compound	space group	case	method	calculated E_gap [eV]
Ga6YCa2	P6/mmm	(10-10) facet, 12.7 Å film	HSE06	0.00
Sn2Zn2Sr	P21/m	-	HSEsol	0.00
NiRuY2	P4/mmm	(110) facet, 4.7 Å film	LDA	0.00
ordered In0.25Al0.75P	Cm	-	HSE06	2.41
Co5IrSc6	Cmmm	(010) facet, 19.7 Å film	HSE06	0.00
KCNSe	Pbcm	(010) facet, 10.0 Å film	r2SCAN	4.25
Ga2InZnBa	Imm2	-	HSE06	0.00
RhIrTi2	Cmcm	(001) facet, 6.4 Å film	PBEsol	0.00